Simulation summary

crystal & system & method & number of gauche torsions along the tails, N_g [per cell] & mean number of adsorbate–substrate bonds [per molecule] & average adsorbate–substrate bond length d(O–Cu) [angstrom] \\
\hline
clean Cu(111) & ordered monolayer of the carboxylic acid C12H24O2 (R-COOH → RCOO* + ½ H2, R = undecyl), molecular coverage 3.64 nm⁻², 1 per periodic cell & rev-vdW-DF2 & 0 & 2 & 2.00 \\